First-principles data

PBEsol0 gives Li3MoO3F3 (space group R3) a cell volume per atom of 10 Å³ per atom.
HSE06 predicts that monoclinic Ga$_{3}$Nb$_{2}$Ti (space group P2/m) has a cell volume per atom of 16 Å³ per atom.